Relaxed structures from a DFT study of interstitial N at the C core of the Lomer edge dislocation in SiC (F-43m)

They can include metastable forms and reference structures, such as a clean host or a free molecule. Learned potentials proposed many of the starting structures, and made any amorphous part.

The defect in the dipole's cell (C280NSi280, charge -1), relaxed in r2SCAN:
561
Lattice="15.3561 -15.482 -1.5404 15.3562 15.482 1.5401 0 0 12.3218" pbc="T T T"
Si 15.315 -13.82 0
C 13.918 -12.653 0
C 16.972 -12.724 0
Si 15.749 -9.395 0.001
Si 18.829 -9.44 0.001
Si 12.737 -9.321 0.002
Si 9.719 -9.226 -0.005
C 20.433 -8.352 0.001
C 14.278 -8.264 0.002
C 17.316 -8.302 0
C 8.186 -8.202 0
C 11.264 -8.218 -0.001
Si 6.652 -5.167 0.001
Si 9.726 -5.167 0.001
Si 12.734 -5.076 0
Si 15.736 -4.984 -0.001
Si 18.828 -4.942 -0.001
Si 21.977 -4.883 0.003
Si 25.135 -4.893 0.009
C 8.189 -4.179 0.001
C 5.182 -4.061 0.001
C 11.197 -4.062 0.001
C 14.164 -3.907 0
C 17.22 -3.854 -0.002
C 20.348 -3.791 -0.002
C 26.759 -3.795 0.003
C 23.575 -3.726 0.016
Si 7.039 -1.042 0
Si 9.338 -1.042 0.001
Si 4.182 -0.678 0.001
Si 12.196 -0.677 0
Si 1.131 -0.583 0
Si 15.248 -0.576 -0.002
Si 18.357 -0.501 -0.01
Si 28.739 -0.515 -0.001
Si 21.573 -0.384 -0.023
Si 25.541 -0.368 -0.007
C 15.071 -14.906 1.541
Si 14.073 -11.566 1.541
Si 17.124 -11.631 1.541
C 18.761 -10.559 1.541
C 15.666 -10.489 1.541
C 12.675 -10.379 1.541
Si 8.187 -7.193 1.541
Si 11.267 -7.197 1.541
Si 14.289 -7.195 1.54
Si 17.327 -7.189 1.54
Si 20.436 -7.201 1.541
Si 23.546 -7.208 1.542
C 6.644 -6.179 1.541
C 9.733 -6.181 1.541
C 12.774 -6.123 1.541
C 15.789 -6.078 1.54
C 18.869 -6.072 1.54
C 21.991 -6.039 1.542
Si 8.189 -3.178 1.541
Si 5.253 -3.019 1.541
Si 11.125 -3.019 1.541
Si 14.042 -2.82 1.54
Si 17.1 -2.752 1.539
Si 20.259 -2.665 1.538
Si 26.833 -2.667 1.54
Si 23.549 -2.546 1.54
C 6.773 -2.05 1.541
C 9.604 -2.05 1.541
C 3.933 -1.759 1.541
C 12.444 -1.759 1.54
C 15.463 -1.666 1.539
C 18.559 -1.606 1.536
C 28.533 -1.612 1.54
C 21.771 -1.489 1.539
C 25.32 -1.484 1.539
Si 6.237 1.436 1.541
Si 10.139 1.435 1.541
Si 3.05 1.598 1.541
Si 13.324 1.601 1.54
Si 16.414 1.67 1.54
Si 19.434 1.76 1.535
Si 27.647 1.756 1.539
Si 22.244 2.069 1.521
Si 24.824 2.074 1.534
C 8.185 2.41 1.541
C 4.782 2.656 1.541
C 11.59 2.658 1.541
C 14.754 2.765 1.54
C 17.804 2.844 1.542
C 20.696 3.047 1.538
C 26.382 3.041 1.54
C 23.534 3.307 1.534
Si 6.622 5.947 1.541
Si 9.751 5.947 1.542
Si 12.898 6.046 1.543
Si 15.971 6.102 1.549
Si 18.994 6.163 1.542
Si 22.003 6.261 1.537
C 8.188 7.11 1.542
C 11.297 7.13 1.543
C 14.408 7.19 1.546
C 17.453 7.222 1.543
C 20.464 7.272 1.541
Si 19.001 10.407 1.541
Si 12.916 10.535 1.542
Si 16.004 10.493 1.542
C 14.524 11.621 1.542
C 17.573 11.575 1.541
Si 15.315 -13.82 3.081
C 13.918 -12.653 3.081
C 16.972 -12.724 3.081
Si 15.749 -9.395 3.08
Si 18.829 -9.44 3.081
Si 12.737 -9.321 3.079
Si 9.719 -9.226 3.086
C 20.432 -8.352 3.081
C 14.278 -8.263 3.079
C 17.315 -8.302 3.08
C 8.186 -8.203 3.082
C 11.264 -8.218 3.082
Si 6.651 -5.166 3.081
Si 9.726 -5.167 3.081
Si 12.734 -5.075 3.081
Si 15.733 -4.985 3.081
Si 18.822 -4.945 3.081
Si 21.967 -4.879 3.081
Si 25.124 -4.883 3.081
C 8.189 -4.179 3.081
C 5.181 -4.061 3.081
C 11.196 -4.061 3.081
C 14.163 -3.906 3.081
C 17.215 -3.856 3.081
C 20.339 -3.792 3.081
C 26.75 -3.791 3.081
C 23.548 -3.699 3.081
Si 7.039 -1.041 3.081
Si 9.338 -1.041 3.081
Si 4.18 -0.678 3.081
Si 12.198 -0.677 3.081
Si 1.127 -0.583 3.081
Si 15.251 -0.579 3.081
Si 18.356 -0.512 3.081
Si 28.733 -0.516 3.081
Si 21.551 -0.37 3.081
Si 25.534 -0.368 3.081
C 5.9 0.376 3.081
C 10.476 0.377 3.081
C 2.802 0.515 3.081
C 13.573 0.518 3.081
C 16.66 0.582 3.081
C 19.756 0.676 3.081
C 27.329 0.67 3.081
C 22.721 1.062 3.08
C 24.358 1.061 3.081
Si 8.186 3.579 3.081
Si 4.908 3.762 3.081
Si 11.465 3.764 3.081
Si 14.604 3.857 3.081
Si 17.652 3.925 3.081
Si 20.606 4.092 3.081
Si 26.473 4.09 3.081
Si 23.535 4.267 3.081
C 6.596 4.784 3.081
C 9.776 4.784 3.081
C 12.966 4.925 3.081
C 16.059 5.003 3.081
C 19.052 5.11 3.081
C 22.012 5.261 3.081
C 25.066 5.256 3.081
Si 11.298 8.277 3.084
Si 14.401 8.299 3.082
Si 17.446 8.288 3.081
Si 20.463 8.29 3.081
C 9.75 9.437 3.086
C 12.863 9.412 3.082
C 15.945 9.403 3.082
C 18.958 9.363 3.081
Si 14.638 12.724 3.081
Si 17.694 12.659 3.081
C 16.272 13.812 3.081
C 15.075 -14.905 4.622
Si 14.077 -11.562 4.62
Si 17.127 -11.63 4.621
C 18.763 -10.559 4.621
C 15.669 -10.487 4.62
C 12.682 -10.372 4.616
Si 8.187 -7.192 4.622
Si 11.269 -7.196 4.622
Si 14.288 -7.196 4.621
Si 17.327 -7.189 4.621
Si 20.436 -7.201 4.621
Si 23.546 -7.208 4.619
C 6.642 -6.18 4.621
C 9.733 -6.181 4.621
C 12.775 -6.123 4.621
C 15.789 -6.079 4.622
C 18.869 -6.072 4.622
C 21.991 -6.039 4.619
Si 8.189 -3.178 4.621
Si 5.253 -3.019 4.621
Si 11.125 -3.019 4.621
Si 14.042 -2.82 4.622
Si 17.1 -2.752 4.623
Si 20.259 -2.665 4.623
Si 26.833 -2.667 4.622
Si 23.549 -2.546 4.621
C 6.773 -2.05 4.621
C 9.604 -2.05 4.621
C 3.933 -1.759 4.621
C 12.444 -1.759 4.621
C 15.463 -1.666 4.623
C 18.559 -1.606 4.626
C 28.533 -1.612 4.622
C 21.771 -1.489 4.623
C 25.32 -1.484 4.623
Si 6.237 1.436 4.621
Si 10.139 1.435 4.621
Si 3.05 1.598 4.621
Si 13.324 1.601 4.621
Si 16.414 1.67 4.622
Si 19.434 1.76 4.627
Si 27.647 1.756 4.622
Si 22.244 2.069 4.64
Si 24.824 2.074 4.628
C 8.185 2.409 4.621
C 4.782 2.656 4.621
C 11.59 2.658 4.621
C 14.754 2.765 4.621
C 17.804 2.844 4.62
C 20.696 3.047 4.624
C 26.383 3.041 4.622
C 23.535 3.307 4.627
Si 6.622 5.947 4.621
Si 9.751 5.946 4.621
Si 12.899 6.044 4.619
Si 15.971 6.102 4.614
Si 18.995 6.162 4.621
Si 22.003 6.261 4.625
C 8.187 7.109 4.621
C 11.298 7.127 4.62
C 14.408 7.189 4.617
C 17.453 7.221 4.619
C 20.464 7.272 4.621
Si 18.999 10.407 4.621
Si 12.91 10.537 4.621
Si 16.001 10.494 4.621
C 14.519 11.623 4.621
C 17.571 11.575 4.621
C 23.575 -3.726 6.146
Si 17.619 3.961 6.139
C 16.037 5.023 6.147
Si 15.326 -13.817 6.161
C 16.979 -12.722 6.161
C 13.931 -12.648 6.16
Si 15.75 -9.395 6.161
Si 18.83 -9.44 6.161
Si 12.738 -9.322 6.16
Si 9.721 -9.225 6.164
C 20.433 -8.352 6.161
C 14.278 -8.264 6.161
C 17.316 -8.302 6.161
C 8.185 -8.202 6.162
C 11.265 -8.217 6.162
Si 6.651 -5.167 6.162
Si 9.726 -5.167 6.161
Si 12.735 -5.075 6.161
Si 15.736 -4.985 6.163
Si 18.828 -4.943 6.163
Si 21.977 -4.883 6.159
Si 25.135 -4.893 6.153
C 8.189 -4.179 6.161
C 5.181 -4.062 6.161
C 11.197 -4.062 6.161
C 14.164 -3.907 6.162
C 17.219 -3.854 6.164
C 20.348 -3.791 6.164
C 26.759 -3.796 6.159
Si 7.039 -1.042 6.162
Si 9.338 -1.042 6.161
Si 4.181 -0.678 6.162
Si 12.196 -0.677 6.162
Si 1.131 -0.583 6.162
Si 15.248 -0.576 6.164
Si 18.357 -0.501 6.172
Si 28.739 -0.515 6.163
Si 21.573 -0.384 6.184
Si 25.541 -0.368 6.168
C 5.901 0.377 6.162
C 10.473 0.378 6.162
C 2.805 0.515 6.162
C 13.568 0.52 6.163
C 16.653 0.59 6.167
C 19.742 0.693 6.179
C 27.335 0.672 6.163
C 22.721 1.049 6.179
C 24.356 1.056 6.172
Si 8.185 3.579 6.161
Si 4.909 3.763 6.161
Si 11.459 3.765 6.16
Si 14.591 3.865 6.157
Si 20.608 4.087 6.176
Si 26.482 4.1 6.158
Si 23.525 4.247 6.187
C 6.596 4.784 6.161
C 9.773 4.785 6.161
C 12.958 4.929 6.159
C 19.048 5.112 6.157
C 25.06 5.248 6.167
C 22.011 5.26 6.165
Si 11.298 8.277 6.158
Si 14.402 8.295 6.159
Si 17.444 8.286 6.16
Si 20.461 8.289 6.162
C 9.75 9.437 6.156
C 12.864 9.41 6.159
C 15.944 9.401 6.16
C 18.956 9.362 6.161
Si 14.638 12.724 6.162
Si 17.694 12.659 6.161
C 16.271 13.812 6.162
C 15.099 -14.903 7.702
Si 14.079 -11.562 7.702
Si 17.128 -11.629 7.702
C 18.764 -10.558 7.702
C 15.67 -10.487 7.702
C 12.681 -10.374 7.702
Si 8.187 -7.192 7.702
Si 11.27 -7.196 7.702
Si 14.289 -7.196 7.702
Si 17.329 -7.189 7.702
Si 20.439 -7.201 7.701
Si 23.548 -7.208 7.701
C 6.642 -6.18 7.702
C 9.734 -6.181 7.702
C 12.776 -6.123 7.702
C 15.79 -6.08 7.702
C 18.872 -6.073 7.702
C 21.995 -6.039 7.701
Si 8.189 -3.178 7.701
Si 5.254 -3.021 7.701
Si 11.125 -3.02 7.701
Si 14.044 -2.82 7.702
Si 17.113 -2.749 7.705
Si 20.298 -2.663 7.712
Si 26.852 -2.672 7.7
Si 23.591 -2.583 7.68
C 6.773 -2.051 7.701
C 9.604 -2.051 7.701
C 3.936 -1.76 7.702
C 12.443 -1.759 7.702
C 15.463 -1.664 7.705
C 18.578 -1.594 7.715
C 21.89 -1.574 7.673
C 28.55 -1.613 7.702
C 25.353 -1.49 7.703
Si 6.239 1.436 7.701
Si 10.13 1.437 7.701
Si 3.056 1.599 7.701
Si 13.305 1.607 7.701
Si 16.374 1.693 7.696
Si 27.664 1.763 7.701
Si 19.303 1.875 7.657
Si 24.854 2.096 7.695
C 8.183 2.409 7.701
C 4.785 2.656 7.702
C 11.578 2.66 7.701
C 14.726 2.777 7.699
C 17.721 2.916 7.669
C 20.688 3.038 7.709
C 26.407 3.06 7.689
C 23.502 3.264 7.719
Si 6.622 5.947 7.701
Si 9.749 5.948 7.701
Si 12.894 6.046 7.7
Si 15.967 6.101 7.697
Si 18.988 6.161 7.7
Si 22 6.261 7.705
C 8.187 7.11 7.701
C 11.295 7.13 7.7
C 14.406 7.189 7.699
C 17.449 7.221 7.7
C 20.459 7.271 7.701
Si 19 10.406 7.701
Si 12.916 10.533 7.7
Si 16.004 10.492 7.701
C 14.523 11.621 7.7
C 17.572 11.574 7.701
Si 22.213 1.944 7.817
Si 15.326 -13.817 9.242
C 16.979 -12.722 9.242
C 13.931 -12.648 9.243
Si 15.75 -9.395 9.242
Si 18.83 -9.44 9.242
Si 12.738 -9.322 9.243
Si 9.721 -9.225 9.239
C 20.434 -8.351 9.242
C 14.278 -8.264 9.242
C 17.317 -8.302 9.242
C 8.185 -8.202 9.241
C 11.265 -8.217 9.241
Si 6.652 -5.167 9.242
Si 9.727 -5.167 9.242
Si 12.736 -5.075 9.242
Si 15.737 -4.985 9.242
Si 18.831 -4.943 9.242
Si 21.985 -4.884 9.242
Si 25.138 -4.891 9.242
C 8.189 -4.179 9.242
C 5.182 -4.062 9.242
C 11.197 -4.062 9.242
C 14.165 -3.907 9.242
C 17.223 -3.857 9.242
C 20.357 -3.796 9.242
C 26.764 -3.797 9.242
C 23.579 -3.72 9.242
Si 7.039 -1.044 9.242
Si 9.334 -1.044 9.242
Si 4.187 -0.678 9.242
Si 12.182 -0.677 9.242
Si 1.147 -0.583 9.242
Si 15.21 -0.568 9.242
Si 18.252 -0.483 9.242
Si 21.937 -0.524 9.242
Si 28.783 -0.515 9.242
Si 25.659 -0.366 9.242
C 5.904 0.377 9.242
C 10.463 0.378 9.242
C 2.814 0.516 9.242
C 13.544 0.524 9.242
C 16.586 0.613 9.242
N 20.76 0.666 9.246
C 27.403 0.674 9.242
C 19.381 0.917 9.243
C 23.082 0.931 9.241
C 24.591 1.093 9.242
Si 8.184 3.58 9.242
Si 4.91 3.763 9.242
Si 11.455 3.767 9.242
Si 14.583 3.867 9.242
Si 17.613 3.961 9.242
Si 20.591 4.089 9.242
Si 26.479 4.096 9.242
Si 23.527 4.248 9.242
C 6.596 4.785 9.242
C 9.771 4.786 9.242
C 12.952 4.931 9.242
C 16.031 5.022 9.242
C 19.037 5.114 9.242
C 25.061 5.25 9.242
C 22.006 5.259 9.242
Si 11.298 8.278 9.241
Si 14.403 8.295 9.242
Si 17.444 8.285 9.242
Si 20.46 8.288 9.242
C 9.752 9.438 9.239
C 12.866 9.409 9.241
C 15.945 9.4 9.241
C 18.955 9.361 9.242
Si 14.648 12.721 9.241
Si 17.698 12.658 9.242
C 16.279 13.811 9.242
Si 22.21 1.942 10.665
C 15.075 -14.905 10.781
Si 14.077 -11.562 10.783
Si 17.127 -11.63 10.782
C 18.763 -10.559 10.782
C 15.669 -10.487 10.783
C 12.682 -10.372 10.787
Si 8.187 -7.192 10.781
Si 11.269 -7.196 10.781
Si 14.289 -7.196 10.782
Si 17.329 -7.189 10.782
Si 20.439 -7.201 10.782
Si 23.549 -7.208 10.783
C 6.643 -6.18 10.782
C 9.734 -6.181 10.782
C 12.776 -6.123 10.782
C 15.79 -6.08 10.782
C 18.872 -6.073 10.782
C 21.996 -6.039 10.783
Si 8.189 -3.178 10.782
Si 5.254 -3.021 10.782
Si 11.125 -3.02 10.782
Si 14.044 -2.82 10.782
Si 17.113 -2.749 10.778
Si 20.299 -2.663 10.771
Si 26.852 -2.672 10.783
Si 23.591 -2.583 10.804
C 6.774 -2.051 10.783
C 9.604 -2.051 10.782
C 3.937 -1.759 10.782
C 12.443 -1.759 10.782
C 15.463 -1.664 10.779
C 18.578 -1.594 10.769
C 21.891 -1.574 10.811
C 28.55 -1.613 10.781
C 25.353 -1.49 10.78
Si 6.239 1.436 10.782
Si 10.13 1.437 10.783
Si 3.056 1.599 10.782
Si 13.305 1.607 10.783
Si 16.374 1.693 10.788
Si 27.664 1.763 10.783
Si 19.303 1.876 10.828
Si 24.853 2.096 10.789
C 8.183 2.409 10.783
C 4.785 2.656 10.782
C 11.578 2.66 10.783
C 14.726 2.777 10.784
C 17.72 2.916 10.815
C 20.687 3.039 10.776
C 26.406 3.06 10.794
C 23.501 3.263 10.764
Si 6.623 5.948 10.782
Si 9.75 5.948 10.783
Si 12.895 6.046 10.784
Si 15.967 6.101 10.787
Si 18.989 6.161 10.784
Si 22 6.261 10.778
C 8.188 7.111 10.782
C 11.296 7.131 10.783
C 14.406 7.189 10.784
C 17.449 7.221 10.784
C 20.46 7.271 10.782
Si 19.001 10.406 10.782
Si 12.919 10.533 10.782
Si 16.005 10.492 10.782
C 14.526 11.621 10.782
C 17.574 11.574 10.782
C 5.901 0.377 12.322
C 10.473 0.378 12.322
C 2.805 0.515 12.322
C 13.568 0.52 12.321
C 16.653 0.59 12.317
C 19.742 0.693 12.305
C 27.335 0.672 12.32
C 22.72 1.049 12.303
C 24.356 1.056 12.312
Si 8.185 3.579 12.323
Si 4.909 3.763 12.323
Si 11.459 3.766 12.324
Si 14.591 3.865 12.327
Si 17.619 3.962 12.345
Si 20.608 4.087 12.308
Si 26.482 4.1 12.325
Si 23.525 4.247 12.296
C 6.596 4.785 12.323
C 9.773 4.786 12.323
C 12.957 4.93 12.325
C 16.036 5.024 12.337
C 19.048 5.112 12.327
C 25.06 5.248 12.316
C 22.011 5.26 12.318
Si 11.299 8.278 12.324
Si 14.404 8.295 12.325
Si 17.445 8.286 12.324
Si 20.461 8.289 12.322
C 9.753 9.438 12.325
C 12.866 9.409 12.324
C 15.945 9.401 12.324
C 18.957 9.362 12.323
Si 14.648 12.721 12.323
Si 17.699 12.658 12.323
C 16.279 13.811 12.322
